[hybrid DFT (HSE06)] InSiS3, neutral Si-on-In antisite in a sheet, 30-atom cell: calculated largest gap near EF = 1.503 eV, calculated HOMO-LUMO gap = 0.634 eV, total magnetic moment per cell = 1 μB, largest on-site spin moment = 0.260 μB